Simulation summary

iodine dioxide in P2₁/c, scheme: MBD, parts: layers | HSE06+MBD (on r2SCAN+rVV10's structures) | exfoliation energy in HSE06+MBD 21.7 meV/Å²